Mo4SSe2Te5 [Cm, no. 8], N on the Se site (NSe) (site 2 of 2), site fraction 1/4 by r2SCAN+rVV10 → lattice parameter a 28.05 Å, lattice parameter b 3.412 Å, c-axis length 5.901 Å, doped-site bond distance d_avg, averaged over the 3 nearest neighbours 1.986 Å, change in average atomic volume -1.657 %
Te2As2S [R-3m, no. 166], 2D sheet, 2L by r2SCAN+D3(BJ) → average electron effective mass 0.09 m0
MoPd5 intermetallic, slab cut parallel to the (10-10) plane, film thickness ca. 8 Å, Miller–Bravais indices {11-20} in the underlying hexagonal lattice by DFT (r2SCAN) → work function 4.74 eV
Al5P2Sb3 [I-4m2, no. 119] by SevenNet-l3i5 (machine-learned potential) → formation energy per atom -0.31 eV per atom
M-YTaO4, Sn on the Ta site (SnTa), site fraction 1/4 by r2SCAN+D3(BJ) (remark: doubtful: it includes the strain energy of another functional's geometry) → substitutional energy 7.24 eV
Hf2CuSi4 [Cmcm], (001) surface, 7.3 Å film by DFT (PBEsol) → average DOS within approximately ±0.2 eV of the Fermi level 0.452 states/eV per atom
chromium titanium zirconium nitride (CrTi2ZrN4) [P4/mmm, no. 123] by HISS → highest spin moment of any atom 2.663 Bohr magnetons
MgAg2Cu [I-4m2] by DFT (PBEsol) → average DOS within approximately ±0.4 eV of the Fermi level 0.291 states/eV per atom
ZnCN2 [C2, no. 5], Ga on the C site (GaC), site fraction 1/8 by hybrid DFT (HSE06) → substitutional energy 4.00 eV
V4Mo5 [I4/mmm], (110) surface, 19.4 Å film by r2SCAN+SOC → work function 4.66 eV
Hg₂CuBSe₄ [I-4, no. 82], Zn substitutional on B, 1 out of 5 by N12 → calculated ε(lowest unoccupied) − ε(highest occupied) 0.000 eV
Au5Zn4Al intermetallic [P4/mmm, no. 123], Ag on the Zn site (AgZn) (next to 1 Al, 8 Au and 5 Zn), site fraction 1/16 by PET-OMat-S (machine-learned potential) → substitutional energy 0.11 eV
yttrium oxide (YO2) [C2/m, no. 12], (0 1 0) facet, d_slab = 9.3 Å by hybrid DFT (HSE06) → E_vac − E_VBM 4.84 eV
Ta5Te2 [I4/mmm], sheet, 1 layer by r2SCAN+D3(BJ) → mean NN distance 2.872 Å, distance between the outermost atomic planes 9.211 Å, lattice parameter a 3.442 Å
L12 NbRu3, Pd on the Nb site (PdNb), site fraction 1/8 by DFT (PBEsol) → average DOS within approximately ±0.4 eV of the Fermi level 1.091 states/eV per atom
Mn3Fe4 intermetallic [I4/mmm, no. 139], (1 0 1) facet, d_slab = 8.2 Å by DFT (r2SCAN) (remark: doubtful: the cells may differ in a second way, such as a distortion that only some of them made, so their differences needn't come from the stated change) → net magnetic moment μ 3.27 μB/atom